Computed values

Calculations on monoclinic NbAlO<sub>4</sub> (uniaxial strain ∥ [010]: +1.5%, transverse dimensions constant) with PET-MAD-S 1.6+D3(BJ) (machine-learned potential) yield an energy relative to the unstrained cell of 2.753 meV/atom and a uniaxial stress, positive in tension of 4.917 GPa. Calculations on B<sub>2</sub>Al<sub>2</sub>NP<sub>3</sub> (#156) (+0.5% [11-20] uniaxial strain) with r2SCAN meta-GGA yield an energy relative to the unstrained cell of 0.213 meV/atom and a uniaxial stress, positive in tension of 1.221 GPa. Calculations on C<sub>7</sub>H<sub>9</sub>NO<sub>2</sub>S (#1) (+1.5% biaxial (100) strain at constant perpendicular cell length) with r2SCAN+D3(BJ) yield an energy relative to the unstrained cell of 0.387 meV/atom and a mean in-plane stress, positive in tension of 0.410 GPa. With MACE-MPA-0+D3(BJ) (machine-learned potential), we obtain for Te<sub>2</sub>Se (#186) (+3% [0001] uniaxial strain) (remark: doubtful: it relaxed to a cell whose proportions differ from the given one's by over 8%) an energy relative to the unstrained cell of 1.403 meV/atom and a uniaxial stress, positive in tension of 0.530 GPa. With EAM (force field), we obtain for Mo<sub>8</sub>Ta (#139) (ε<sub>biax</sub> = +1% in the (100) plane) an energy relative to the unstrained cell of 4.504 meV/atom and a mean in-plane stress, positive in tension of 4.514 GPa. With DFT (PBEsol), we obtain for ordered In<sub>0.8</sub>Al<sub>0.2</sub>N (#8) (-1.5% biaxial (001) strain at constant perpendicular cell length) an energy relative to the unstrained cell of 7.217 meV/atom and a mean in-plane stress, positive in tension of -5.300 GPa. With SevenNet-0 (machine-learned potential), we obtain for NiMn<sub>7</sub> (#47) (+4.5% biaxial (001) strain at constant perpendicular cell length) an energy relative to the unstrained cell of 58.10 meV/atom and a mean in-plane stress, positive in tension of 17.17 GPa. Calculations on L11 CuPt (#166) (uniaxial strain ∥ [11-20]: -1.5%, transverse dimensions constant) with EAM (force field) yield an energy relative to the unstrained cell of 2.655 meV/atom and a uniaxial stress, positive in tension of -4.495 GPa. With EAM (force field), we obtain for Co2Pt2Ni3 (C2/m) (+0.8% uniaxial strain along [010]) an energy relative to the unstrained cell of 0.207 meV/atom and a uniaxial stress, positive in tension of 0.727 GPa. Calculations on UAu2 (Cmmm) (+3% biaxial strain in the (001) plane) with DFT (PBEsol) (remark: doubtful) yield an energy relative to the unstrained cell of 31.04 meV/atom. Calculations on L12 Ni<sub>3</sub>Pt (#221) (+2% biaxial (111) strain at constant perpendicular cell length) with MACE-MPA-0 (machine-learned potential) yield an energy relative to the unstrained cell of 14.11 meV/atom and a mean in-plane stress, positive in tension of 8.750 GPa. Calculations on Pb4SnSe2Te3 (R-3m) (+2.25% biaxial strain in the (0001) plane, other dimensions held) with CHGNet 0.3.0 (machine-learned potential) yield an energy relative to the unstrained cell of 7.174 meV/atom and a mean in-plane stress, positive in tension of 1.607 GPa. Calculations on ordered Hg<sub>0.75</sub>Zn<sub>0.25</sub>Se (#38) (ε<sub>biax</sub> = +1% in the (100) plane) with DFT (PBEsol) yield an energy relative to the unstrained cell of 1.303 meV/atom and a mean in-plane stress, positive in tension of 0.832 GPa. Calculations on Zn<sub>2</sub>CdO<sub>3</sub> (#156) (ε<sub>biax</sub> = +2.25% in the (10-10) plane) with r2SCAN meta-GGA yield an energy relative to the unstrained cell of 6.875 meV/atom and a mean in-plane stress, positive in tension of 3.831 GPa. Calculations on ZrSiS (P4/nmm) (-3% biaxial strain in the (110) plane, other dimensions held) with r2SCAN meta-GGA yield an energy relative to the unstrained cell of 36.17 meV/atom and a mean in-plane stress, positive in tension of -12.24 GPa. Calculations on β-As2Te3 (R-3m) (+0.75% biaxial strain in the (0001) plane) with r2SCAN+D3(BJ) yield an energy relative to the unstrained cell of 0.876 meV/atom and a mean in-plane stress, positive in tension of 0.676 GPa.